{"compound": "amorphous InGaZnO4", "system": "In atom (bonded to 6 O; 3.13 Å from the defect) at an O vacancy holding two H (charge 0; as two H on metals; the missing O was bonded to 2 Ga and 1 Zn; nearest metals Ga at 1.7 Å, Ga at 1.9 Å, Zn at 2.0 Å, Zn at 3.8 Å and In at 3.9 Å)", "method": "DFT-r2SCAN", "remark": "such values missed their lab check, which had only other elements; a learned potential made the glass", "C_Q (e²qQ/h) of ¹¹⁵In [MHz]": 122, "EFG asymmetry parameter η": 0.63}